DFT results

Crystal & Space group & Theory & σ_abs/V for a small spherical nanoparticle in water at λ = 400–700 nm [μm²/μm³] & σ_abs/V for a small spherical nanoparticle in water at λ = 700–1350 nm [μm²/μm³] \\
\hline
PdSi2YZn & I-4m2 & r²SCAN & 14 & 5.6 \\
B2 AsLa & - & r2SCAN+rVV10 & 6.0 & 6.2 \\
MgPrSi2 & I41/amd & r²SCAN & 12 & 5.3 \\
AsCaIn & P4/nmm & r2SCAN+rVV10 & 18 & 9.8 \\
CuAg5Ga4 & C2/m & r²SCAN & 10 & 2.3 \\
GaO9Sr3Ti2 & P-3m1 & r²SCAN & 0.37 & 2.4 \\
YCoRuGa2 & I-4m2 & r²SCAN & 19 & 5.9 \\
Bi4Sc5Te & I4/m & r2SCAN+rVV10 & 12 & 5.0 \\